Computed values

Compound	Space group	System	Functional	Result
TaN	P-62m	Ge on N's site	DFT-r2SCAN	Bader charge on Ge -1.03 e; magnetic moment on the Ge atom 0 μB; relaxation volume ΔV_rel 15.1 Å^3; d_min(Ge-Ta) 2.29 Å; d_min(Ge-N) 2.84 Å
hexagonal aluminium nitride	P6_3mc	(10-10) cleavage with Ge replacing Al atoms at the fracture plane, wurtzite structure, 1.62 Ge per nm² or 1 per 4 primitive cells of the plane, neutral cell, cut between atomic planes 1.79 Å apart, with Al and N outermost on both sides, with Ge on the relaxed surface after cleaving	DFT-r2SCAN	Bader charge on Ge 1.44 e; d_min(Ge-N) 1.813 Å; Ge height above the topmost host atom 0.16 Å; magnetic moment on the Ge atom 0.29 μB